When Cu4Sn (space group I4/m) (-1.6% biaxial strain in the (001) plane) is calculated with r²SCAN, the lowest optical phonon at the zone centre (negative if imaginary) is 109.6 cm⁻¹. We ran GGA-PBEsol on Mg4Na2Cs2As3P (space group I4mm, #107) (P = 8 GPa) and found that its lowest optical phonon at the zone centre (negative if imaginary) is 60.65 cm⁻¹. We ran GGA-PBEsol on SnZrHf (space group I4mm, #107) and found that its lowest optical phonon at the zone centre (negative if imaginary) is 142.7 cm⁻¹, its resistivity from phonons at 300 K (in the basal plane) is 58.72 μΩ cm, its resistivity from phonons at 300 K (along c) is 28.45 μΩ cm, its electron-phonon coupling constant λ is 0.232 and its electrons' mean free path at 300 K is 8.646 nm. We ran PET-OMat-S (machine-learned potential) on Al2CuTi3 (space group P3m1, #156) and found that its lowest optical phonon at the zone centre (negative if imaginary) is 69.08 cm⁻¹.